DFT results

Iron interstitial migration in TiSi (titanium silicide) in Pnma, #62 (axes b < c < a) was studied in RPBE on r2SCAN geometries (remark: not checked against measurements), where its activation energy for migration in the [010] direction equals 1.56 eV, its 3D migration barrier equals 1.98 eV and its transition-state solution energy of Fe, highest saddle, vs. elemental bulk Fe equals 3.61 eV.

Lanthanum interstitial migration in anatase TiO2 (path: the lowest for long-range travel within one plane, charge +3) was studied in DFT (r2SCAN) (remark: not checked against measurements), where its migration barrier equals 1.35 eV.

Within DFT (PBEsol), diffusion of the pair of substitutional Cu and a vacancy on Si sites along the (211) twin boundary in C11b WSi2 (remark: not checked against measurements) is found to have an energy barrier to migration along [1-20] of 1.54 eV and an energy barrier to migration along [21-5] of 1.79 eV.

Within DFT (r2SCAN), chromium interstitial migration in bixbyite In2O3 (path: the lowest for long-range travel, charge +3) (remark: depends on the cell's size; not checked against measurements) is found to have a migration barrier of 1.66 eV.